First-principles data

Cu_Ga point defect close to the interface of amorphous SiO$_2$ on amorphous InGaZnO$_4$, at a depth of 2.8 Å in amorphous InGaZnO$_4$ from interface 1 by TASK (remark: one site in one model; a metastable level in HSE06; the glass itself may hold the carrier; includes a wider rearrangement of the stack) -> 0/-1 trap level above the valence band edge of amorphous InGaZnO$_4$ 0.30 eV